Computed values

[rev-vdW-DF2] surface dissociation step N₂H₄(ad) → 2 NH₂(ad) on rhodium(211): d(N–N) at the saddle point for the bond being cleaved = 1.89 Å, TS imaginary mode frequency with a frozen slab (absolute value) = 343 cm⁻¹, q_Bader(ads) at the TS = -0.03 e, zero-point energy contribution to the forward activation barrier = -0.11 eV